Simulation summary

We ran r2SCAN on the Ba3Si4H2 (101) surface [C2/c] and found that its surface energy is 0.33 J/m2. We ran r2SCAN+rVV10 on a (001)-oriented surface of lead selenide (PbSe4) [P2_12_12_1] and found that its surface energy is 0.18 J/m2. When the (100) surface of CdBe5Se6 [P21] is calculated with r2SCAN, the surface energy is 0.37 J/m2. When the NbVO2Cl4 (10-1) surface [P1] is calculated with r2SCAN (remark: perhaps lowered by a distortion), the surface energy is 0.36 J/m2. We ran r2SCAN on the B2O3 (010) surface [Imm2] and found that its surface energy is 0.47 J/m2. Measurements on B2O3 (phase not stated) find a mean surface energy of 0.096 J/m² (solid). We ran r2SCAN+rVV10 on a (110)-oriented surface of sodium thorium antimonide (NaThSb2) [Pbcm] and found that its surface energy is 0.70 J/m2. We ran r2SCAN on a (11-21)-oriented surface of Zr-Rh-Ir-In compound Zr3RhIr2In3 [P-62m] and found that its surface energy is 1.53 J/m2. When the (001) surface of CdGeO3 perovskite [Pnma] is calculated with r2SCAN, the surface energy is 1.07 J/m2. We ran r2SCAN on the GeTe2 (101) surface [I-42d] and found that its surface energy is 0.24 J/m2. When the Mo3Sb5Te2 (100) surface [I4/mmm] is calculated with r2SCAN+rVV10, the surface energy is 1.30 J/m2. When the alpha-Ti3SiC2 (10-11) surface is calculated with r2SCAN, the surface energy is 2.32 J/m2. When a (120)-oriented surface of palladium platinum sulfide (PdPt7S8) [P-4] is calculated with r2SCAN, the surface energy is 1.01 J/m2. When the (11-21) surface of ZrPd2Be3 [P6/mmm] is calculated with r2SCAN+rVV10, the surface energy is 2.19 J/m2. We ran r2SCAN+rVV10 on the GeSiB5 (100) surface [C2/m] (remark: may be polar) and found that its surface energy is 2.41 J/m2. When a (331)-oriented surface of Sc-Co-Cd compound ScCo4Cd [F-43m] is calculated with r2SCAN, the surface energy is 1.97 J/m2. When a (103)-oriented surface of calcium gadolinium cobalt arsenide (CaGdCo4As4) [P4/mmm] is calculated with r2SCAN, the surface energy is 0.84 J/m2. When the BaSrGaTaO6 (100) surface [F-43m] is calculated with r2SCAN, the surface energy is 1.26 J/m2. We ran r2SCAN on the Lu3GeS2 (103) surface [Immm] and found that its surface energy is 0.77 J/m2. We ran r2SCAN on a (0001)-oriented surface of Cu-Be compound Cu7Be6 [R-3m] and found that its surface energy is 1.98 J/m2. We ran r2SCAN on the K6Ta3Nb3O12(BO3)4 (10-10) surface [P-62m] and found that its surface energy is 1.06 J/m2. When a (210)-oriented surface of mercury indium telluride (HgIn2Te4) [P-42c] is calculated with r2SCAN+rVV10, the surface energy is 0.46 J/m2. When the MgCd3Sb2As6 (110) surface [P1] is calculated with r2SCAN+rVV10, the surface energy is 0.64 J/m2. When a (120)-oriented surface of samarium scandium oxide (SmScO3) [Pnma] is calculated with r2SCAN, the surface energy is 1.64 J/m2. When the Al3BS6 (100) surface [Pmn2_1] is calculated with r2SCAN, the surface energy is 0.44 J/m2. We ran r2SCAN on the Ge2As2S7 (100) surface [Pna2_1] and found that its surface energy is 0.23 J/m2. We ran r2SCAN on a (101)-oriented surface of V-Mn-Co-Al compound V2Mn5Co2Al3 [I-4m2] and found that its surface energy is 2.24 J/m2. When a (113)-oriented surface of tantalum germanide (Ta3Ge) [Cmcm] is calculated with r2SCAN, the surface energy is 2.63 J/m2. We ran r2SCAN on a (001)-oriented surface of K-Au-Ga compound KAu4Ga6 [I4/mmm] (a different cut) and found that its surface energy is 0.59 J/m2. We ran r2SCAN on a (100)-oriented surface of calcium iridium silicide (CaIrSi3) [I4mm] and found that its surface energy is 1.15 J/m2. When the CsRu(CN)3 (100) surface [I-43m] is calculated with r2SCAN+rVV10, the surface energy is 0.71 J/m2. When a (100)-oriented surface of barium platinum phosphide (Ba4PtP2) [I-42d] is calculated with r2SCAN+rVV10, the surface energy is 0.68 J/m2. We ran r2SCAN on a (01-12)-oriented surface of aluminum rhenium oxide (AlRe3O12) [R3c] (remark: may be polar) and found that its surface energy is 0.43 J/m2.